DFT results

Calculations on a sheet of V2MoReS8 with PET-OMat-S (machine-learned potential) (remark: doubtful) yield an E_mix (reference: Mo3ReS8 and V3ReS8 sheets of the same type) of -15.42 meV atom⁻¹.